We ran r2SCAN+rVV10 on O_N substitutional defect at the 180° DW on (10-10) in wz-AlN (zigzag wall with the IDB* structure, biaxial strain ⊥ c = -2%, q = +1, wall area 92 Å²/defect) and found that its min. O bond length (most stable DW site) is 1.89 Å, its Bader atomic charge of O in the minimum-energy configuration at the domain wall is -1.79 e, its shortest bond length of O in the energetically favoured domain is 1.92 Å and its Bader charge of O in its preferred domain is -1.80 e.

We ran r2SCAN+rVV10 on a defect associate of a vacant Ga site and O replacing N at the 180° (10-10) domain boundary in wurtzite-type GaN (zigzag inversion domain boundary IDB*, charge state -2, defect at fractional coordinates (0.333, 0.667, 0) and (-0.333, 0.333, 0) of the non-polar parent cell, one defect per 99 Å² of wall) and found that its min. O bond length (most stable DW site) is 1.87 Å, its Bader atomic charge of O in the minimum-energy configuration at the domain wall is -1.34 e, its shortest bond length of O in the energetically favoured domain is 1.88 Å and its Bader charge of O in its preferred domain is -1.33 e.